DFT results

formula & space group & theory & remark & formation energy per atom [eV atom⁻¹] \\
\hline
Ga4AlN2P3 & R3m & HSE06 & - & -0.33 \\
W$_2$VNb$_3$ & P3m1 & HSE06 & - & -0.01 \\
Mo$_2$BP & P6$_3$/mmc & r2SCAN & - & -0.43 \\
CuTlI4 & I-4 & WC & doubtful: it includes the strain energy of another functional's geometry & -0.43 \\